Relaxed structures from a DFT study of SiH3CH3 adsorbed on Co/Si-terminated CoSi(100) precovered with 1.3 iPr-amd per nm²

They can include metastable forms and reference structures, such as a clean host or a free molecule. Learned potentials proposed many of the starting structures, and made any amorphous part.

A slab (C17Co64H40N4Si65), relaxed in rev-vdW-DF2 with the first 64 atoms held:
190
Lattice="12.4992 0 0 0 12.4992 0 0 0 30" pbc="T T F"
Co 0 2.219 6
Co 6.25 2.219 6
Co 3.125 5.344 6
Co 9.374 5.344 6
Co 0 8.469 6
Co 6.25 8.469 6
Co 3.125 11.594 6
Co 9.374 11.594 6
Si 0.983 0 6.055
Si 7.232 0 6.055
Si 4.107 3.125 6.055
Si 10.357 3.125 6.055
Si 0.983 6.25 6.055
Si 7.232 6.25 6.055
Si 4.107 9.374 6.055
Si 10.357 9.374 6.055
Si 4.687 0.58 6.874
Si 10.937 0.58 6.874
Co 2.468 1.562 6.929
Co 8.718 1.562 6.929
Si 1.562 3.704 6.874
Si 7.812 3.704 6.874
Co 5.593 4.687 6.929
Co 11.842 4.687 6.929
Si 4.687 6.829 6.874
Si 10.937 6.829 6.874
Co 2.468 7.812 6.929
Co 8.718 7.812 6.929
Si 1.562 9.954 6.874
Si 7.812 9.954 6.874
Co 5.593 10.937 6.929
Co 11.842 10.937 6.929
Co 4.687 2.468 8.21
Co 10.937 2.468 8.21
Co 1.562 5.593 8.21
Co 7.812 5.593 8.21
Co 4.687 8.718 8.21
Co 10.937 8.718 8.21
Co 1.562 11.842 8.21
Co 7.812 11.842 8.21
Si 0.58 1.562 8.264
Si 6.829 1.562 8.264
Si 3.704 4.687 8.264
Si 9.954 4.687 8.264
Si 0.58 7.812 8.264
Si 6.829 7.812 8.264
Si 3.704 10.937 8.264
Si 9.954 10.937 8.264
Co 5.344 0 9.139
Co 11.594 0 9.139
Si 3.125 0.983 9.084
Si 9.374 0.983 9.084
Co 2.219 3.125 9.139
Co 8.469 3.125 9.139
Si 0 4.107 9.084
Si 6.25 4.107 9.084
Co 5.344 6.25 9.139
Co 11.594 6.25 9.139
Si 3.125 7.232 9.084
Si 9.374 7.232 9.084
Co 2.219 9.374 9.139
Co 8.469 9.374 9.139
Si 0 10.357 9.084
Si 6.25 10.357 9.084
Co 0.014 2.215 10.428
Co 6.261 2.222 10.427
Co 3.14 5.348 10.425
Co 9.387 5.337 10.421
Co 0.011 8.464 10.427
Co 6.261 8.473 10.426
Co 3.141 11.598 10.425
Co 9.387 11.587 10.421
Si 0.99 0.001 10.496
Si 4.107 3.121 10.496
Si 10.358 3.122 10.49
Si 0.99 6.25 10.496
Si 7.23 6.245 10.483
Si 4.106 9.372 10.496
Si 10.358 9.372 10.492
Si 7.231 12.494 10.483
Si 4.703 0.565 11.334
Si 10.941 0.568 11.3
Co 2.493 1.527 11.337
Co 8.734 1.522 11.302
Si 1.574 3.709 11.29
Si 7.825 3.685 11.295
Co 5.593 4.688 11.339
Co 11.858 4.667 11.3
Si 4.702 6.814 11.333
Si 10.939 6.819 11.3
Co 2.493 7.774 11.335
Co 8.733 7.772 11.302
Si 7.825 9.934 11.297
Si 1.569 9.958 11.285
Co 5.594 10.938 11.341
Co 11.86 10.915 11.305
Co 4.702 2.465 12.609
Co 10.977 2.491 12.609
Co 1.626 5.637 12.622
Co 7.857 5.59 12.591
Co 4.703 8.716 12.605
Co 10.977 8.741 12.612
Co 7.858 11.84 12.593
Co 1.628 11.883 12.619
Si 6.835 1.51 12.809
Si 0.604 1.553 12.8
Si 0.603 7.804 12.799
Si 6.835 7.761 12.808
Si 3.736 4.687 12.856
Si 9.978 4.663 12.853
Si 3.74 10.941 12.855
Si 9.98 10.91 12.855
Co 2.215 9.353 13.348
Co 8.455 3.046 13.397
Co 2.209 3.1 13.365
Si 6.333 4.001 13.443
Si 0.095 4.083 13.434
Co 11.585 6.201 13.405
Co 8.453 9.296 13.4
Si 6.333 10.251 13.447
Co 11.588 12.45 13.406
Si 9.472 0.928 13.461
Si 9.469 7.181 13.463
Si 0.104 10.331 13.451
Si 3.25 0.931 13.632
Co 5.373 6.136 13.559
Si 3.252 7.185 13.631
Co 5.376 12.388 13.562
H 1.11 1.113 15.241
H 1.19 7.658 15.238
H 7.32 5.95 15.29
H 7.286 12.077 15.332
N 5.329 0.133 15.481
N 3.101 0.765 15.46
N 5.343 6.409 15.473
N 3.128 7.087 15.462
H 2.194 3.274 15.713
H 7.35 1.892 16.009
C 1.818 1.165 16.087
C 6.651 6.14 16.142
C 4.276 6.816 16.145
C 1.843 7.459 16.106
C 4.239 0.48 16.151
H 1.061 5.448 16.154
H 7.245 8.224 16.204
C 6.627 12.356 16.166
H 2.456 9.534 16.321
H 6.146 4.043 16.373
C 1.813 2.629 16.532
H 6.021 10.318 16.605
C 7.296 1.097 16.769
H 0.784 2.952 16.756
C 1.159 6.303 16.836
H 1.363 11.656 16.779
C 6.654 4.836 16.945
C 7.285 7.338 16.856
C 1.864 8.786 16.876
H 8.348 7.111 17.035
H 0.834 9.166 16.955
C 1.229 0.194 17.116
H 8.329 0.84 17.052
H 7.694 4.513 17.112
H 0.144 6.615 17.133
C 6.597 11.128 17.082
H 0.146 0.383 17.182
H 7.626 10.761 17.228
H 2.436 2.826 17.419
C 4.311 7.053 17.633
C 4.2 0.525 17.658
H 6.798 1.507 17.659
H 1.682 5.964 17.742
H 6.83 7.59 17.823
H 4.546 8.11 17.834
H 6.168 4.91 17.929
H 2.266 8.702 17.896
H 3.577 1.347 18.02
H 3.771 12.086 18.042
H 1.643 0.3 18.127
H 5.193 0.639 18.089
H 5.068 6.442 18.123
H 3.347 6.835 18.098
H 6.167 11.32 18.075
H 4.104 10.04 19.321
H 5.542 9.583 20.263
C 4.483 9.869 20.34
H 5.082 0.038 20.846
H 3.929 9.022 20.768
Si 4.273 11.409 21.396
H 2.841 11.832 21.421
H 4.717 11.154 22.799

A slab (C17Co64H40N4Si65), relaxed in rev-vdW-DF2 with the first 64 atoms held:
190
Lattice="12.4992 0 0 0 12.4992 0 0 0 30" pbc="T T F"
Co 0 2.219 6
Co 6.25 2.219 6
Co 3.125 5.344 6
Co 9.374 5.344 6
Co 0 8.469 6
Co 6.25 8.469 6
Co 3.125 11.594 6
Co 9.374 11.594 6
Si 0.983 0 6.055
Si 7.232 0 6.055
Si 4.107 3.125 6.055
Si 10.357 3.125 6.055
Si 0.983 6.25 6.055
Si 7.232 6.25 6.055
Si 4.107 9.374 6.055
Si 10.357 9.374 6.055
Si 4.687 0.58 6.874
Si 10.937 0.58 6.874
Co 2.468 1.562 6.929
Co 8.718 1.562 6.929
Si 1.562 3.704 6.874
Si 7.812 3.704 6.874
Co 5.593 4.687 6.929
Co 11.842 4.687 6.929
Si 4.687 6.829 6.874
Si 10.937 6.829 6.874
Co 2.468 7.812 6.929
Co 8.718 7.812 6.929
Si 1.562 9.954 6.874
Si 7.812 9.954 6.874
Co 5.593 10.937 6.929
Co 11.842 10.937 6.929
Co 4.687 2.468 8.21
Co 10.937 2.468 8.21
Co 1.562 5.593 8.21
Co 7.812 5.593 8.21
Co 4.687 8.718 8.21
Co 10.937 8.718 8.21
Co 1.562 11.842 8.21
Co 7.812 11.842 8.21
Si 0.58 1.562 8.264
Si 6.829 1.562 8.264
Si 3.704 4.687 8.264
Si 9.954 4.687 8.264
Si 0.58 7.812 8.264
Si 6.829 7.812 8.264
Si 3.704 10.937 8.264
Si 9.954 10.937 8.264
Co 5.344 0 9.139
Co 11.594 0 9.139
Si 3.125 0.983 9.084
Si 9.374 0.983 9.084
Co 2.219 3.125 9.139
Co 8.469 3.125 9.139
Si 0 4.107 9.084
Si 6.25 4.107 9.084
Co 5.344 6.25 9.139
Co 11.594 6.25 9.139
Si 3.125 7.232 9.084
Si 9.374 7.232 9.084
Co 2.219 9.374 9.139
Co 8.469 9.374 9.139
Si 0 10.357 9.084
Si 6.25 10.357 9.084
Co 0.013 2.215 10.427
Co 6.261 2.223 10.426
Co 3.141 5.348 10.425
Co 9.387 5.337 10.421
Co 0.013 8.464 10.427
Co 6.261 8.473 10.426
Co 3.14 11.597 10.424
Co 9.387 11.587 10.421
Si 0.99 0.001 10.496
Si 4.106 3.122 10.497
Si 10.359 3.122 10.492
Si 0.99 6.25 10.495
Si 7.231 6.245 10.483
Si 4.107 9.372 10.496
Si 10.358 9.372 10.491
Si 7.23 12.495 10.483
Si 4.702 0.564 11.332
Si 10.941 0.569 11.3
Co 2.493 1.525 11.334
Co 8.734 1.522 11.302
Si 1.572 3.708 11.287
Si 7.824 3.686 11.297
Co 5.593 4.689 11.343
Co 11.861 4.665 11.304
Si 4.703 6.813 11.333
Si 10.94 6.818 11.3
Co 2.493 7.775 11.334
Co 8.734 7.772 11.302
Si 7.824 9.935 11.296
Si 1.572 9.958 11.286
Co 5.593 10.938 11.342
Co 11.861 10.915 11.304
Co 4.702 2.465 12.605
Co 10.978 2.491 12.611
Co 1.628 5.635 12.621
Co 7.857 5.591 12.593
Co 4.702 8.715 12.604
Co 10.978 8.741 12.61
Co 7.857 11.841 12.592
Co 1.627 11.885 12.622
Si 6.834 1.513 12.801
Si 0.604 1.553 12.801
Si 0.604 7.803 12.799
Si 6.834 7.763 12.803
Si 3.74 4.689 12.861
Si 9.979 4.661 12.854
Si 3.739 10.938 12.858
Si 9.979 10.911 12.854
Co 8.454 3.046 13.399
Co 2.213 3.101 13.353
Si 0.103 4.08 13.445
Co 11.588 6.2 13.404
Co 8.454 9.296 13.398
Co 2.213 9.351 13.352
Si 0.103 10.329 13.444
Si 6.332 10.253 13.449
Co 11.588 12.449 13.405
Si 9.473 0.929 13.46
Si 6.333 4.005 13.45
Si 9.473 7.18 13.46
Si 3.247 0.93 13.629
Co 5.375 6.141 13.562
Si 3.248 7.182 13.626
Co 5.374 12.389 13.558
H 1.141 7.48 15.238
H 1.149 1.248 15.25
H 7.326 5.971 15.295
H 7.324 12.201 15.28
N 5.354 0.198 15.467
N 3.131 0.843 15.461
N 5.351 6.455 15.473
N 3.126 7.095 15.456
H 7.295 2.035 16.019
H 7.288 8.296 16.044
C 4.294 0.627 16.137
C 1.831 1.147 16.112
C 6.668 6.224 16.14
C 4.287 6.881 16.138
C 1.821 7.386 16.103
C 6.673 12.461 16.127
H 2.289 3.266 16.218
H 2.259 9.509 16.212
H 1.227 5.317 16.257
H 1.212 11.584 16.272
H 6.187 4.14 16.491
H 6.183 10.383 16.492
C 7.33 1.201 16.739
C 1.767 2.504 16.821
C 7.316 7.463 16.764
C 1.74 8.742 16.811
H 8.391 0.979 16.931
H 0.714 2.814 16.909
C 1.254 6.209 16.898
H 0.683 9.042 16.891
C 1.255 12.476 16.911
C 6.669 4.974 17.026
H 8.376 7.241 16.963
C 6.674 11.216 17.02
H 0.225 0.224 17.216
H 7.708 4.679 17.241
H 0.219 6.443 17.195
H 7.713 10.917 17.226
C 4.356 0.978 17.603
C 4.338 7.229 17.605
H 6.881 1.535 17.683
H 4.524 2.063 17.706
H 6.861 7.799 17.705
H 4.518 8.312 17.713
H 2.201 2.502 17.831
H 1.816 5.963 17.81
H 2.167 8.745 17.824
H 1.82 12.225 17.821
H 6.152 5.103 17.989
H 6.167 11.352 17.986
H 5.164 0.459 18.116
H 3.421 0.741 18.115
H 5.136 6.7 18.124
H 3.396 7 18.106
H 9.562 2.892 18.966
H 6.569 2.882 19.626
H 8.82 0.771 19.868
Si 8.926 2.234 20.147
C 7.234 2.973 20.496
H 7.323 4.041 20.742
H 9.818 2.42 21.329
H 6.756 2.468 21.347
